Simulation summary

1. hydroxylated (101) face of α-cristobalite SiO2 with 4.9 OH nm⁻² present as single silanols, band of the Hf-O stretch of OH bonded to Hf (one mode per cell) at the reacting site after the step O-Hf(NEtMe)(OH)2* + H2O → O-Hf(OH)3* + HNEtMe (earlier: Hf(NEtMe)4 binds at O-H and loses NEtMe as HNEtMe, then H2O replaces the grafted group's NEtMe with OH, releasing HNEtMe (twice)), 1.6 nm² cell: r²SCAN+rVV10 (remark: such values missed their lab check in r2SCAN+rVV10; the product may have lower forms) harmonic wavenumber 698 cm-1, harmonic band position after H → D exchange 678 cm-1
2. H–Si(100)(2×1) with one Si–H bond per dimer atom, band of the C-C stretch of CH3 bonded to C (mixed with the rock of CH3 bonded to C; the highest in wavenumber of 3 such; one mode per cell) at the reacting site after the step Si-H* + Hf(NEtMe)4 → Si-Hf(NEtMe)3* + HNEtMe, 1.2 nm² cell: PBEsol (remark: the product may have lower forms) harmonic wavenumber 1045 cm-1
3. amorphous InGaZnO4 with 6.9 OH per nm², gain peak (mostly the bend of OH bonded to Ga) in the infrared difference spectrum (after less before, reacting groups only, field normal to the surface, 20 cm-1 line width) of the step O-SnMe3* + H2O → O-SnMe2(OH)* + CH4 (earlier: SnMe4 binds at O-H and loses Me as CH4), 1.2 nm² cell: r²SCAN+rVV10 (remark: such values missed their lab check in r2SCAN+rVV10; one small patch, and a learned potential made the glass; the product may have lower forms) harmonic wavenumber 1019 cm-1
4. α-GaN, substitutional boron on the gallium site neighboring interstitial beryllium, charge 0, C1 but nearly Cs symmetry, local vibrational mode: the 5th highest of 13, shared by the defect's Be and B: r²SCAN harmonic wavenumber 815 cm-1, harmonic local-mode frequency with boron-10 substituted for the defect's boron-11 atom 822 cm-1, harmonic vibrational frequency with one ¹⁴N atom 1.65 Å from the defect's Be replaced by ¹⁵N 809 cm-1
5. Cu(110) (clean), band of the antisymmetric N-C stretch of CH3 bonded to N (mixed with the rock of CH3 bonded to N; one mode per cell) at the reacting site after the step SiMe3(NMe2) → SiMe3* + NMe2*, 1.1 nm² cell: PBEsol (remark: such values missed their lab check in r2SCAN+rVV10; the product may have lower forms) harmonic wavenumber 1141 cm-1
6. aminated monoclinic-phase HfO2(001) surface with 3.8 nm⁻² bridging NH2 plus 3.8 nm⁻² bridging OH, band of the rock of CH3 bonded to Si (the highest in wavenumber of 3 such; 3 modes per cell) at the reacting site after the step N-H* + SiMe3(NMe2) → N-SiMe3* + HNMe2, 1.1 nm² cell: r²SCAN+rVV10 (remark: such values missed their lab check in r2SCAN+rVV10; the product may have lower forms) intensity-weighted band center in the harmonic approximation 880 cm-1, harmonic band position after H → D exchange 776 cm-1